When the etch step (*Si)SiF3 + HCl(g) → *SiH + SiClF3(g) (HCl breaking the last Si-Si back bond; once the site has reacted with 2 F2) on Si(111) with a monolayer of F (one on each outermost Si atom) (1.15 nm² surface cell) is calculated with RPBE//r2SCAN+rVV10 (remark: not checked against measurements; a better way to the gas may need less; an adsorbed atom starts beneath the surface; may include the relief of strain in an etched pit; other bonds change too; the product probably lies well above its usual form), the desorption energy of the gas-phase product is -0.37 eV.

We ran HSE06-D3(BJ)//r2SCAN+rVV10 with a ωB97M-V cluster correction on the etch step (*O)SiF3 + HCOOH(g) → *OH + SiF3(OCHO)(g) (HCOOH breaking the last Si-O back bond; once the site has reacted with 2 HF) on a-SiO₂ with 4.1 surface OH sites per nm² (Si center with bond distances of 1.56, 1.57 and 1.57 Å to F and 1.60 Å to O before reaction, 1.60 Å bond cleaved, 1.45 nm² simulation cell) (remark: not checked against measurements; a better way to the gas may need less; one patch of a glass that a learned potential made; one site of one small amorphous model; the surface is metastable, as it has a lower form) and found that its desorption energy of the gas-phase product is 0.41 eV.